amorphous ternary oxide containing indium and zinc in a mole ratio of 1 to 2, Zn atom (neighbours O at 1.94, 1.97 and 1.98 Å; H at 1.66 Å; nearest metal Zn at 2.86 Å; 1.66 Å from the defect) at an O vacancy holding one H (charge -1; as H on metal; the missing O was bonded to 2 In and 2 Zn; nearest metals Zn at 1.9 Å, In at 2.1 Å, Zn at 2.4 Å, In at 2.5 Å and Zn at 2.9 Å) by r2SCAN meta-GGA (remark: not checked against measurements; a learned potential made the glass; it may ionize in a larger cell; metals trap two of the electrons, and in HSE06 such forms are almost never as stable as charge +1; includes a lasting rearrangement of the glass; without the cell's charged background, about 0.2 eV higher per unit of positive charge; with the core hole its sign may differ) -> Zn 1s binding energy shift in the initial-state approximation, relative to the Zn mean in the pristine film 0.64 eV, initial-state ΔBE(Zn 1s) vs. the same atom without the defect 0.63 eV
a-InGaZnO4 (cooling rate 3 K/ps), hydroxyl's O at interstitial H (charge +1) by HSE06 ΔSCF on r2SCAN geometries (remark: a learned potential made the glass; some sites include a lasting rearrangement of the glass) -> 1σ scatter in ΔEB(O 1s) over 33 sites 0.31 eV
[Ca(C6H4O2)(OH)(H2O)4]- in aqueous media, capped octahedral, singlet, ligand bound by 2 phenolic O; ligand, in any protonation state: catecholate by B3LYP-D4/C-PCM with 12 explicit outer waters -> mean interatomic distance from Ca to the ligand's phenolic O 2.391 angstrom, ⟨r(Ca–OOH)⟩ 2.361 angstrom, mean Ca–O(water) bond distance 2.495 angstrom, count of donated hydrogen bonds to outer-sphere water 8, number of hydrogen bonds donated to the solute by outer-shell water molecules 7
amorphous ternary oxide containing indium and gallium in a mole ratio of 3 to 1, In atom (bonded to 6 O at 2.10 to 2.36 Å), defect-free, quenched sample 7 by HSE06 on r2SCAN geometries (remark: such values missed their lab check, which had only other elements; a learned potential made the glass) -> ¹¹⁵In quadrupolar coupling constant C_Q -259 MHz
gallium vacancy near the heterointerface of pseudomorphic Al0.25Ga0.75N grown on GaN(0001), 6.2 Å into the GaN from interface 1, the Ga face, (0001), of GaN against Al0.25Ga0.75N, at a site bonded to 4 N by HSE06 hybrid DFT (remark: one site in one model; a broken-symmetry spin state) -> net spin magnetic moment in charge state +1 0.00 Bohr magnetons, minimum N–N distance across the vacancy (q = +1) 3.59 angstrom, largest Hirshfeld-projected spin on any one atom, an N atom, charge state +1 0.76 Bohr magnetons
amorphous SiO2 surface with 4.1 OH groups per square nanometer, reaction (O)2Si(SiCl3)Cl* + H2O → (O)2Si(SiCl3)(OH)* + HCl (co-reactant's ligand exchange; following O-H* + Si2Cl6 → O-Si(SiCl3)Cl2* + HCl and then O-H* + O-Si(SiCl3)Cl2* → (O)2Si(SiCl3)Cl* + HCl; the grafted Si is bonded to two O of the surface; SiCl3 = trichlorosilyl), 1.45 nm² cell by transition-state theory on rev-vdW-DF2//r2SCAN+rVV10 (remark: r2SCAN+rVV10 missed its lab check on barriers; a higher saddle may lie on the way; one patch of a glass that a learned potential made) -> log10 reaction rate (s⁻¹ per free site, from the gas, 1 Torr, 100 °C) -1.9, log10 reaction rate (s⁻¹ per free site, from the gas, 1 Torr, 200 °C) -1.3, log10 reaction rate (s⁻¹ per free site, from the gas, 1 Torr, 300 °C) -0.8, log10 reaction rate (s⁻¹ per free site, from the gas, 1 Torr, 400 °C) -0.5, decadic logarithm of the unimolecular rate constant (s⁻¹) for reaction of the adsorbed complex at 100 °C 2.2, decadic logarithm of the unimolecular rate constant (s⁻¹) for reaction of the adsorbed complex at 200 °C 4.1
the reaction Ir(hfac)(CO)2(g) + 3/2 HCHO(g) → Ir(s) + 2 CF3CHO(g) + 1/2 C2H4(g) + 7/2 CO(g), hfac: hexafluoroacetylacetonate by CCSD(T) with measured sublimation enthalpies -> ΔH_rxn(298 K) 1.54 eV
N_O point defect close to the interface of amorphous HfO2 on amorphous SiO2, 0.7 Å into the amorphous HfO2 from interface 1, at a site bonded to 1 Hf + 1 Si by HSE06 hybrid DFT (remark: one site in one model; a metastable level; this method missed its lab check) -> unrelaxed trap level (0 → -1, initial-state geometry) above the valence band top of amorphous HfO2 3.18 eV, ionic relaxation energy in charge state -1 after a vertical transition from charge state 0 1.60 eV, unrelaxed trap level (-1 → 0, initial-state geometry) above the valence band top of amorphous HfO2 0.12 eV, ionic relaxation energy in charge state 0 after a vertical transition from charge state -1 1.47 eV, ΔQ (0/-1) 5.0 amu^½ Å
ZrO2 (polar orthorhombic, No. 29) doped with Ba and Nb on 3.12% and 6.25% of the cation sites respectively, stress-free, one quasi-random Zr29Nb2BaO64 cell, uniform polarization reversal through the tetragonal structure by r2SCAN+rVV10 -> anion switching displacement relative to the cations (mean) 0.581 angstrom, path-averaged dynamical charge of the anion -1.97 e
F on N's site with added H near the interface of Al2O3 on GaN(0001), 0.4 Å into the GaN from interface 1, the Ga face, (0001), of GaN against Al2O3 by r2SCAN meta-GGA (remark: one site in one model; not checked against measurements) -> defect passivation energy with a reservoir of H2 molecules and a mid-gap Fermi level in GaN (negative for an exothermic reaction) 0.16 eV
amorphous GeO2, reaction Ge-O + CH3OH → Ge-OCH3 + H-O of one molecule with one Ge-O bond, at one 1.75 Å bond picked for a low transition state, with the attacked Ge bonded to 4 O, and the leaving O to 2 Ge at an angle of 113° to the bond, at the transition state by r2SCAN+rVV10 (remark: a learned potential made the glass; the attacked bond doesn't fully break) -> imaginary frequency ωi of the unstable mode in an otherwise rigid glass 917 cm-1, Ge–O distance (attacked atom to leaving atom) 1.98 angstrom, distance between the attacked Ge and the O of the molecule 1.87 angstrom, r(O_mol···H_transferred) 1.22 angstrom, distance of the transferred hydrogen atom from the leaving oxygen atom 1.22 angstrom
a regular Ge-Ge bond near the interface of nitrided GeO2 on Ge(001), 1.1 Å into the Ge from interface 2, total charge 0, reaction: among the atoms of Ge-Ge + NH3, a step that breaks Ge-N, Ge-Ge and N-H and forms Ge-H, Ge-H, Ge-O and Ge-N by HISS (remark: one path at one site in one model; a more direct path may be much lower; an end point may not be fully relaxed; more than one step, with one saddle converged; the path dips below its start; not checked against measurements) -> energy barrier from the initial state to the transition state 2.07 eV
O monomer on Au(111) by RPBE (remark: the same calculation in r2SCAN+rVV10 missed its lab check on barriers) -> adatom migration barrier for hopping in the most favorable direction 0.435 eV
amorphous ternary oxide containing indium and gallium in a mole ratio of 1 to 2, O atom (bonded to 3 Ga; 3.08 Å from the defect) at an O vacancy holding one H (charge -1; as H on metal; the missing O was bonded to 3 Ga; nearest metals Ga at 1.9 Å, Ga at 2.1 Å, Ga at 2.4 Å, Ga at 2.7 Å and Ga at 3.4 Å) by r2SCAN meta-GGA (remark: such values missed their lab check; a learned potential made the glass; it may ionize in a larger cell; metals trap two of the electrons, and in HSE06 such forms are almost never as stable as charge +1) -> oxygen-17 quadrupolar coupling C_Q 5.01 MHz, EFG asymmetry parameter η 0.33
near-interface S_Si–H complex in HfO2/SiO2/Si0.75Ge0.25(001) with Si0.75Ge0.25 strained to Si, 2.5 Å into the Si0.75Ge0.25 from interface 1, the upper (001) face of Si0.75Ge0.25 against SiO2 by r2SCAN meta-GGA (remark: one site in one model; includes a wider rearrangement of the stack; not checked against measurements) -> Eb(H) at constant q = +1 (vs. free H atom, Eb > 0 means bound) 2.80 eV, energy cost of removing the bound H as a free atom with the Fermi energy at the valence band edge Ev of Si0.75Ge0.25 2.80 eV, H binding energy Eb (free-atom reference, positive if bound, EF at Si0.75Ge0.25 midgap) 2.80 eV
hydroxylated β-Ga2O3(010), with 5.8 terminal OH and 5.8 bridging OH per nm², reaction OH* + MeOH → OMe* + H2O (surface group's replacement), 1.37 nm² cell by r2SCAN+rVV10 -> QTAIM (Bader) charge of the reacting Ga atom at the transition state 2.03 e, QTAIM (Bader) charge of the reacting H atom at the transition state 0.63 e
amorphous In-Ga-Zn oxide (In:Ga:Zn = 1:4:1), O atom (bonded to 1 In and 2 Ga; 3.78 Å from the defect) at an O vacancy (charge 0; the missing O was bonded to 3 Ga; nearest metals Ga at 1.5 Å, Ga at 1.6 Å, Ga at 2.6 Å, Ga at 3.5 Å and Zn at 3.5 Å) by r2SCAN meta-GGA (remark: such values missed their lab check; a learned potential made the glass) -> oxygen-17 quadrupolar coupling C_Q 5.03 MHz, EFG asymmetry parameter η 0.56
Si(CH3)4 + N2H4 → Si(CH3)3(NHNH2) + CH4 (gas-phase protonolysis) by ωB97X-D3(BJ) -> d(Si-C) for the reacting bond of reactant 1 1.88 angstrom, Si-C Mayer BO (reacting bond, reactant 1) 1.12, net charge on the Si atom in reactant 1 by Hirshfeld partitioning 0.39 e, reacting H-N bond distance in reactant 2 1.02 angstrom, H–N Mayer bond order in the second reactant (reacting bond) 0.99
lateral Zn diffusion within the coincidence-lattice interface of Rh(111) on Ti-terminated TiN(111), matched at 16:13 surface cells, rotated by 13.9°, TiN strained by -0.4% and -0.4% by DFT (PBEsol) (remark: the same calculation in r2SCAN missed its lab check; an idealized interface; metastable, as the host can rebuild around the defect) -> Q along [-101] (formation + migration) 3.43 eV, Q along [1-21] (formation + migration) 3.43 eV, activation energy in the easiest direction minus the bulk value -0.39 eV, effective boundary activation energy with segregation, Qgb + E_seg, minus the bulk activation energy (lowest-Q direction) -0.54 eV
Si-O bond breaking by OH⁻(aq) in SiO2 modeled as a Si(OH)3-OSi(OH)2F cluster, 3 further explicit waters, etchant at 1 mol/L, associative path by ωB97M-V/C-PCM//B3LYP-D4 (remark: this method missed its lab check) -> G_rel of the reactant complex (RC) at 25 °C, with the infinitely separated reactants set to zero -51.9 kJ mol⁻¹, Gibbs free energy of the first transition state (Si-O bond formation and 2 H transfers) relative to the separated reactants at 25 °C 21.2 kJ mol⁻¹, G_rel of the intermediate (adduct, 25 °C, separated reactants as reference) -15.5 kJ mol⁻¹, ΔG(isolated reactants → transition state 2) for cleavage of the Si–O bond at 25 °C 4.8 kJ mol⁻¹, Gibbs free energy change from the separated reactants to the product complex at 25 °C -31.5 kJ mol⁻¹
gold dialuminide (Fm-3m), free-standing (111) slab, 0.69 nm thick,, 6 atomic layers, both faces Al-terminated and cut 0.87 Å above the next Au layer, 300 K, current along [10-1] by r2SCAN meta-GGA (remark: not checked against measurements) -> width-normalized ballistic conductance at ΔEF = -0.2 eV 6.77 G₀/nm, width-normalized ballistic conductance at ΔEF = -0.1 eV 6.23 G₀/nm, width-normalized ballistic conductance at ΔEF = +0.1 eV 7.80 G₀/nm, width-normalized ballistic conductance at ΔEF = +0.2 eV 6.83 G₀/nm
hafnium zirconate (Pc), (Mg_Hf–Ti_Hf) defect complex, polar orthorhombic phase, Hf and Zr in alternate (001) planes, charge -1, spin 1/2, about C1 symmetry, nucleus: O with 2 Hf at 2.02 to 2.21 Å and 1 Zr at 2.16 Å, 2.64 Å from the atom with the most spin by DD-PBE0 on HSE06 geometries (remark: this charge is never the stable one) -> ¹⁷O isotropic hyperfine coupling constant -10.7 MHz, ¹⁷O anisotropic HFCC A_aniso (A∥ = A_iso + 2A_aniso) -11.1 MHz, quadrupolar coupling constant χ of oxygen-17 1.76 MHz, integrated spin magnetization in the atom's Voronoi volume 0.063 electrons
In-Ga-Zn oxide (amorphous, 4:1:1 metal atomic ratio), O atom (neighbours In at 2.15 Å (which has 4 O), In at 2.22 Å (5 O), In at 2.27 Å (6 O), In at 2.31 Å (6 O); 2.85 Å from the defect) at an O vacancy with one H 2.9 Å away (charge 0; as H on metal; the missing O was bonded to 3 In and 1 Zn; the metals nearest to the vacant site are In at 2.1 Å, In at 2.2 Å, Zn at 2.3 Å, In at 2.3 Å and In at 3.6 Å) by LAK on r2SCAN geometries (remark: a learned potential made the glass; it may ionize in a larger cell; this form is never the stable one in HSE06) -> spin-up minus spin-down s-electron count in the atomic PAW sphere 0.005 electrons, atomic p spin population (PAW sphere) 0.049 electrons
Zn_Hf point defect close to the interface of amorphous HfO2 on amorphous In3GaZn2O8, 5.4 Å into the amorphous HfO2 from interface 1, at a site bonded to 6 O by HSE06 hybrid DFT (remark: one site in one model; involves a charge at which the stack's own anions bond to each other; this method missed its lab check) -> (0/-2) charge transition level above the VBM of amorphous In3GaZn2O8 1.25 eV, trap depth below the conduction band of amorphous In3GaZn2O8, 0/-2 transition 1.01 eV, (0/-2) charge transition level above the VBM of amorphous HfO2 1.72 eV, trap depth below the conduction band of amorphous HfO2, 0/-2 transition 3.83 eV
boron monoarsenide (F-43m), in hydrostatic tension by DFT (PBEsol) -> stress under hydrostatic tension at 12% mean linear strain 23.1 GPa, stress under hydrostatic tension at 14% mean linear strain 23.7 GPa, stress under hydrostatic tension at 16% mean linear strain 23.9 GPa, stress under hydrostatic tension at 18% mean linear strain 23.6 GPa, stress under hydrostatic tension at 20% mean linear strain 23.2 GPa
Si vacancy plus added H near the amorphous SiO2/amorphous InGaZnO4 interface, 1.8 Å into the amorphous SiO2 from interface 1 by TASK (remark: one site in one model; one charge is only metastable; the passivant doesn't stay bonded at the defect; includes a wider rearrangement of the stack; its depth differs with its charge; the same calculation in HSE06 missed its lab check) -> (+3/+1) charge transition level above the VBM of amorphous InGaZnO4 -1.06 eV
tetragonal (P42/nmc) ZrO2 with Si on 3.12% of the cation sites and Sn on 3.12% of the cation sites, stress-free, one quasi-random Zr30SiSnO64 cell by DFT (PBEsol) (remark: the same calculation in r2SCAN+rVV10 missed its lab check) -> ΔE vs. Pca2_1 -12.9 meV per formula unit
amorphous ternary oxide containing gallium and zinc in a mole ratio of 2 to 1, O atom (neighbours Ga at 1.86 Å (which has 4 O), Zn at 1.96 Å (2 O), Zn at 1.98 Å (5 O); 3.47 Å from the defect) at an O vacancy holding one H (charge -1; as H on metal; the missing O was bonded to 2 Ga and 1 Zn; nearest metals Ga at 1.4 Å, Zn at 1.8 Å, Ga at 2.2 Å, Ga at 3.1 Å and Ga at 3.2 Å) by r2SCAN meta-GGA (remark: not checked against measurements; a learned potential made the glass; metals trap two of the electrons; without the cell's charged background, about 0.2 eV higher per unit of positive charge; with the core hole its sign may differ) -> O 1s binding energy shift in the initial-state approximation, relative to the O mean in the pristine film -0.32 eV, initial-state ΔBE(O 1s) vs. the same atom without the defect -0.74 eV
cubic yttrium(III) oxide (Ia-3, #206), Mn substituting for Y, q = -1, S = 5/2, 6-fold coordinated Y site with a mean O–Y distance of 2.28 Å, approximate S6 symmetry by PBEsol on HSE06 geometries -> spin population summed over all Mn atoms 4.59 electrons, spin population summed over all O atoms 0.36 electrons, spin population summed over all Y atoms 0.04 electrons
carbon (Fd-3m), Fe_C, charge +1, spin 1/2, about D2d symmetry, nucleus: C with 4 C at 1.53 to 1.54 Å, 3.91 Å from the atom with the most spin, mean of 8 alike by HSE06 hybrid DFT -> carbon-13 contact hyperfine coupling -2.38 MHz, b(¹³C) (where A∥ = a + 2b) -0.34 MHz, integrated spin magnetization in the atom's Voronoi volume -0.004 electrons, PAW-sphere p spin population of the atom -0.003 electrons
elemental silicon, Mg_i, charge +1, spin 1/2, about Td symmetry, nucleus: Si with 4 Si at 2.34 to 2.35 Å, 4.84 Å from the atom with the most spin, mean of 4 alike by HSE06 hybrid DFT (remark: probably depends on the cell's size; sensitive to the k-mesh) -> integrated spin magnetization in the atom's Voronoi volume 0.027 electrons, site-projected net spin of s character (PAW sphere) 0.007 electrons, PAW-sphere p spin population of the atom 0.007 electrons
vacuum-separated ZrO2 (001) slab containing 6 cation planes and constructed from the antipolar orthorhombic structure (space group Pbca), indexed on a 10.1 × 5.3 × 5.1 Å cell, bare, doped with 2 N for O and 1 O vacancy per 53 Å² cell, dopants in the outermost cation layer by PBEsol on r2SCAN+rVV10 geometries (remark: the same calculation in r2SCAN+rVV10 missed its lab check; includes a lasting rearrangement of the host; the doped film is only metastable with the dopants in the middle; includes a rearrangement of a face with the dopants in the middle) -> dopant segregation energy with respect to the film centre (negative if favourable) -0.524 eV per N